Crystal & Space group & Case & Functional & Remark & Result \\
\hline
Nb₂Si₂₅C₂₇ & Imm2 & small pair separation & r²SCAN & - & minimum distance between the two niobium atoms 2.978 Å \\
(100)-oriented SrIn₈ surface & I4/mmm & 9.8 Å thick layer & HSE & doubtful: it includes the strain energy of another functional's geometry & surface energy σ 0.35 J m-2 \\
LiB₆C & Amm2 & - & WC & - & calculated bandgap energy 1.33 eV \\
(100)-oriented IrIn₃ surface & Pnma & 11.2 Å thick layer & HSEsol & - & D(E) averaged from about 0.4 eV below to about 0.4 eV above E_F 0.380 states/eV per atom \\
Rb₃Li₃ZnCd₂S₆ & F222 & - & PBEsol+D3 & doubtful: it includes the strain energy of another functional's geometry & formation energy per atom -1.27 eV atom⁻¹ \\
ordered Zr₀.₅Ti₀.₅Mn₂ & - & film, in (101̄0) orientation,, ~12 Å thick, outermost Mn replaced by Cr & GGA-PBEsol & - & E_vac − E_F 3.64 eV \\
(010)-oriented CoPTe surface & P2₁/c & 11.5 Å thick layer & GGA-PBEsol & - & E_vac − E_F 4.81 eV \\
(101̄0)-oriented Mg₃Rh₂NiIn₃ surface & P6̄2m & 19.6 Å thick layer & r²SCAN & - & D(E) averaged from about 0.2 eV below to about 0.2 eV above E_F 0.432 states/eV per atom \\
clausthalite (PbSe) & - & Hf-for-Pb substitution, doped with 6.25% hafnium & LDA & doubtful: the moment doesn't fit the electron count, so bands are partly filled on this k-mesh & total magnetization of the cell 0.744 μ_B; largest on-site spin moment 0.063 μ_B \\
(101̄0)-oriented Y₆MnSn₂ surface & P6̄2m & 7.0 Å thick layer & GGA-PBEsol & - & surface energy σ 1.15 J m-2 \\
Cd₄SnS₃Te₂ & Cm & neutral Cd vacancy (site 2 of 4), supercell of 30 atoms & LDA & - & D(E) averaged from about 0.4 eV below to about 0.4 eV above E_F 0.228 states/eV per atom \\
Ag3AuIn8 & P422 & - & PET-OMat-S (machine-learned potential) & - & formation energy per atom -0.07 eV atom⁻¹ \\